sulvanite (Cu₃VS₄) | r²SCAN | cohesive energy (Ec) 4.23 eV per atom
chalcopyrite ZnSiP₂ (I4̄2d, no. 122) | r²SCAN | cohesive energy (Ec) 3.63 eV per atom
LiH (Fm3̄m, no. 225) | r²SCAN | cohesive energy (Ec) 2.42 eV per atom [lab value: cohesive energy 467.56 kJ/mol (298 K)]
benitoite-type BaTiSi₃O₉ | r²SCAN+rVV10 | cohesive energy (Ec) 6.62 eV per atom